Simulation summary

Within DFT (r2SCAN), interstitial H at the (112)[1-10] symmetric tilt grain boundary in C11b MoSi2 (solute coverage 2.44 atoms/nm²) is found to have a shortest H-Mo distance of 1.88 Å, a shortest H-Si distance of 2.30 Å, a Bader charge of the H solute of -0.29 e and an expansion normal to the boundary, relative to the clean one of 0.01 Å.
H at the Σ5 (310)[001] symmetric tilt grain boundary in bcc Mo (at interstitial sites, 1.27 atoms nm⁻² of solute) was studied in DFT (r2SCAN), where its shortest H-Mo distance equals 2.00 Å, its Bader charge of the H solute equals -0.45 e and its expansion normal to the boundary, relative to the clean one equals 0.01 Å.
Interstitial H in Mo3Al in Pm-3n (another low site, H next to 3 Mo and 1 Al, 1.70 Å from the nearest ideal Mo site) was studied in DFT (r2SCAN), where its shortest H-Mo distance equals 1.77 Å and its shortest H-Al distance equals 1.80 Å.